Computed values

Compound & Symmetry & System & Method & Remark & Result \\
\hline
orthorhombic Ru-Ni-Pt-Au compound Ru2NiPt8Au & Pmm2, orthorhombic & 2/2 superlattice & HSE06 hybrid DFT & - & density of states within about 0.4 eV of the Fermi level 0.558 states/eV per atom; spin polarisation near the Fermi level -14.46 %; largest spin moment on one atom 2.437 μB \\
tetragonal Sr-Mg-Cu compound SrMgCu2 & P4/mmm, tetragonal & - & DFT (PBEsol) & - & formation energy 0.1 eV per atom \\
monoclinic Al2SeSCl2 & Pm, monoclinic & - & rev-vdW-DF2 & - & onset of strong absorption (10 per μm) 4.250 eV; reflectance at 589 nm 14.49 %; refractive index at 589 nm 2.229; extinction coefficient at 589 nm 0.000; refractive index at 193 nm 1.865; extinction coefficient at 193 nm 1.523 \\
trigonal Hf2C (hafnium carbide) & P-3m1, trigonal & - & BLYP & - & density of states within about 0.4 eV of the Fermi level 0.779 states/eV per atom \\
In2AsP & P4/mmm & 1 + 1 superlattice & DFT (PBEsol) & - & bulk modulus 77 GPa \\
monoclinic La-Ni-Pt-Cu compound La2NiPtCu4 & Pm, monoclinic & 1/1 superlattice & DFT (PBEsol) & - & density of states within about 0.4 eV of the Fermi level 0.519 states/eV per atom \\
CaHfSb2 & R-3m & - & PET-OMat-S (machine-learned potential) & - & bulk modulus 57 GPa \\
TaNbCo & P4/nbm & 2 + 2 superlattice & r2SCAN+rVV10 & - & density of states within about 0.4 eV of the Fermi level 0.898 states/eV per atom \\
orthorhombic Mo-W-Ir-Pt compound MoWIrPt5 & Amm2, orthorhombic & 1/1 superlattice & PET-OMat-S (machine-learned potential) & - & formation energy -0.2 eV per atom \\
CrMoB & P4/mbm & 1 + 1 superlattice & TM & - & theoretical band gap 0.0 eV \\
GeSiC & I-4m2 & - & DFT-LDA & doubtful: it includes the strain energy of another functional's geometry & formation energy 0.3 eV per atom \\
tetragonal Pt-Al compound Pt2Al & I4/mmm, tetragonal & - & WC & - & density of states within about 0.4 eV of the Fermi level 0.351 states/eV per atom \\
In3Ga3As2Sb4 & C222 & 2 + 2 superlattice & DFT (PBEsol) & - & volume 23 Å³ per atom \\
trigonal Bi2In4NiCuPd2 & P3m1, trigonal & 1/1 superlattice & AM05 & - & theoretical band gap 0.0 eV \\
rhombohedral Sr2SbBr & R-3m, rhombohedral & - & mBEEF & - & mean electron effective mass 0.45 electron masses \\
tetragonal Ta2Si (tantalum silicide) & I4/mcm, tetragonal & - & DFT-LDA & - & density of states within about 0.4 eV of the Fermi level 0.605 states/eV per atom \\
monoclinic Sr2BaTeS2 & Cc, monoclinic & - & r2SCAN meta-GGA & - & hole mass (harmonic mean over directions) 0.557 m_e \\
tetragonal Hg2SeS & P-4m2, tetragonal & 1/1 superlattice & r2SCAN meta-GGA & - & volume 28 Å³ per atom \\
CdHgS2 & P4/mmm & 1 + 1 superlattice & CHGNet 0.3.0 (machine-learned potential) & - & volume 21 Å³ per atom \\
rhombohedral Fe-Co-Pd compound FeCoPd3 & R3m, rhombohedral & - & DFT (PBEsol) & - & net magnetic moment 1.2 μB per atom \\
hexagonal U-Cu-Sn compound UCuSn & P6_3/mmc, hexagonal & - & r2SCAN meta-GGA & - & density of states within about 0.4 eV of the Fermi level 0.879 states/eV per atom; spin polarisation near the Fermi level 38.37 %; largest spin moment on one atom 2.504 μB \\
tetragonal Fe6ScAlN (iron scandium aluminum nitride) & P4mm, tetragonal & 1/1 superlattice & DFT (PBEsol) & - & density of states within about 0.4 eV of the Fermi level 0.890 states/eV per atom; spin polarisation near the Fermi level -38.43 %; largest spin moment on one atom 2.231 μB \\
monoclinic Cd2ZnHgS4 (cadmium zinc mercury sulfide) & Pc, monoclinic & 2/2 superlattice & DFT (PBEsol) & - & volume 23 Å³ per atom \\
orthorhombic Ta-Al compound Ta3Al & Cmcm, orthorhombic & - & r2SCAN meta-GGA & - & density of states within about 0.4 eV of the Fermi level 0.531 states/eV per atom \\